At the r2SCAN and HSE06 level, rhombohedral CuGdO2 in R-3m shows a ν of the strongest IR band of 300 cm⁻¹, a band strength A of the most intense IR absorption of 1283 km/mol, a sum of IR intensities of 2133 km/mol and a largest ωLO among the polar modes of 723 cm⁻¹.

At the r²SCAN level, monoclinic Sb2O5 in C2/c shows a ν of the strongest IR band of 774 cm⁻¹, a band strength A of the most intense IR absorption of 888 km/mol, a sum of IR intensities of 5711 km/mol and a largest ωLO among the polar modes of 907 cm⁻¹.

At the r²SCAN level, tetragonal NdOBr in P4/nmm shows a ν of the strongest IR band of 351 cm⁻¹, a band strength A of the most intense IR absorption of 1245 km/mol, a sum of IR intensities of 1688 km/mol and a largest ωLO among the polar modes of 558 cm⁻¹.

At the r²SCAN level, beta-LiAsSe2 shows a ν of the strongest IR band of 175 cm⁻¹, a band strength A of the most intense IR absorption of 229 km/mol, a sum of IR intensities of 1150 km/mol and a largest ωLO among the polar modes of 300 cm⁻¹.

According to r2SCAN+rVV10 and HSE06, monoclinic FeS2C2N2 in C2/m has a ν of the strongest IR band of 2152 cm⁻¹, a band strength A of the most intense IR absorption of 1729 km/mol, a sum of IR intensities of 2228 km/mol and a largest ωLO among the polar modes of 2183 cm⁻¹.

At the r2SCAN+rVV10 and HSE06 level, triclinic C6H12MnN8O4 in P-1 shows a ν of the strongest IR band of 2149 cm⁻¹, a band strength A of the most intense IR absorption of 5160 km/mol, a sum of IR intensities of 19358 km/mol and a largest ωLO among the polar modes of 3328 cm⁻¹.

According to r²SCAN, BaGa2O3S in Imm2 has a ν of the strongest IR band of 668 cm⁻¹, a band strength A of the most intense IR absorption of 644 km/mol, a sum of IR intensities of 3785 km/mol and a largest ωLO among the polar modes of 809 cm⁻¹.

According to r²SCAN, MgZrPt2Sb2 in I-42d has a ν of the strongest IR band of 209 cm⁻¹, a band strength A of the most intense IR absorption of 256 km/mol, a sum of IR intensities of 1021 km/mol and a largest ωLO among the polar modes of 244 cm⁻¹.